rev-vdW-DF2 predicts that inward N diffusion at stepped Mo(321) (N coverage 10.8 nm⁻² (6 per cell), least strongly bound atom, lowest-energy subsurface site at depth ≤ 2.15 Å → lowest-energy site at depth 2.15–4.3 Å, others stay on the surface) (remark: not checked against measurements; metastable, as a structure with another adatom moved lies lower; a whole plane shifted sideways, so it may depend on the slab's size) has an overall electronic energy barrier (w/o ZPVE) of 1.86 eV, a barrier zero-point correction ΔZPE of -0.03 eV and an attempt frequency ν_0 (T = 300 °C) of 7.9e+12 s⁻¹.
HSE06-D3(BJ)//r²SCAN+rVV10 gives the reaction O-H* + ZrCp(NMe2)3 → O-Zr(C5H5)(NMe2)2* + HNMe2 (first ligand exchange) on amorphous HfO2 surface with an OH density of 6.7 nm⁻² (A = 1.19 nm² per surface cell) (remark: r2SCAN+rVV10 missed its lab check on barriers; a barrierless path may exist; one patch of a glass that a learned potential made; other bonds change too; the path ends above the lowest product, and the step's own rise may be far lower) an E_a,overall incl. desorption (largest energy increase from any state to a later one) of 0.45 eV.
r²SCAN+rVV10 gives the etch step (*Ge)GeF3 + F(g) → *Ge• + GeF4(g) (F• breaking the last Ge-Ge back bond; once the site has reacted with 2 F2) on Ge(111) whose top-layer Ge atoms each carry one F (surface area of 1.25 nm² per cell) (remark: this method missed its lab check on barriers; an adsorbed atom starts beneath the surface; its electronic state is in doubt; no saddle was found; semilocal DFT tends to lower or remove radicals' barriers) an E_a,overall (largest rise from any state to a later one, incl. desorption) of 0.50 eV.
r²SCAN+rVV10 predicts that the reaction O-H* + AlMe3 → O-AlMe2* + CH4 (first ligand exchange) on α-cristobalite SiO2(101) with 2.4 OSiMe3 and 2.4 OH per nm² (1.63 nm² cell) (remark: this method missed its lab check on barriers; includes a rearrangement after desorption) has an overall ΔE‡ including the desorption step (greatest rise from any state to any that follows it) of 0.49 eV.